DFT results

Calculations on the (111) face of cubic MnIr₃ (space group Pm3̄m, #221) (slab thickness = 4.4 Å) with vdW-DF-cx yield a net spin moment of 0.9 Bohr magnetons per atom. With RS-DDH, we obtain for a neutral Cd vacancy in Cd2Zn2SSe3 (space group Amm2) (32-atom cell) (remark: doubtful: the moment doesn't fit the electron count, so bands are partly filled on this k-mesh) a computed maximum gap around the Fermi energy of 1.327 eV, a computed electronic gap between occupied and empty levels of 0.000 eV, a net spin magnetic moment per cell of 1.25 μ_B and a maximum site-projected spin moment of 0.255 μ_B.